Calculated properties

At the r2SCAN level, tungsten incorporated on the lead sublattice (W_Pb) in orthorhombic ZrPbO₃ (4h Wyckoff site, 8 O neighbours, mean distance 2.73 Å) (remark: this charge state isn't settled) shows a d_min(W–O), q = +4 of 1.85 Å, a displacement of W from the lattice site in charge state +4 of 0.52 Å, a d_min(W–O), q = +2 of 2.01 Å, a displacement of W from the lattice site in charge state +2 of 0.79 Å, a d_min(W–O), q = -1 of 2.04 Å and a displacement of W from the lattice site in charge state -1 of 1.35 Å.